Formula & Symmetry & Case & Method & Result \\
\hline
ZnKRbTe & F-43m & on the lattice of RbKHgTe & optB88-vdW & hole effective mass (harmonic mean over directions) 0.577 m_0; modulus of rigidity (Hill average) 8.52 GPa; Hill-averaged Young's modulus 21.62 GPa; C11 24.80 GPa; C12 10.99 GPa \\
RuFe2Cr & I-4m2 & - & PET-OMat-S (machine-learned potential) & modulus of rigidity (Hill average) 77.60 GPa; Hill-averaged Young's modulus 157.0 GPa; ΔE relative to I4/mmm 5.89 meV atom⁻¹; ν (Hill average) 0.012; aggregate compressional wave velocity VP 4.118 km/s; transverse sound velocity vt of the polycrystalline aggregate 2.895 km/s \\
PdSiS4 & P2/m & - & HSE06+D3(BJ) & calculated Eg 0.8 eV \\
BaSr3O8 & Pmm2 & +1.12% shear strain between [001] and [100] & evGW0@r2SCAN & calculated Eg 5.4 eV \\
Al2PtZr6 & P-62m & - & DFT-r2SCAN & calculated density 7.001 g/cm^3; ⟨dNN⟩ 2.861 angstrom; lattice constant a 8.006 angstrom; c 3.403 angstrom; mean first-shell distance at the Zr site 3.169 angstrom \\
AlIn6Sb7 & R3m & -0.75% uniaxial strain along [1-100] & DFT-r2SCAN & mean atomic volume 34 Å³ per atom \\
InAl3Zn4La4 & Pm & -2.25% uniaxial strain along [100], other dimensions held & CHGNet 0.3.0 (machine-learned potential) & E(ε) − E(0) 1.920 meV atom⁻¹; σ (uniaxial, tension positive) -1.164 GPa \\
NbOBr2I & C2 & - & HSE06+D3(BJ) & calculated minimum vertical band gap 1.986 eV \\